First-principles data

Within GLLB-SC, CdHgMg4S4Se2 (space group Pm) is found to have a me* of 0.21 m₀.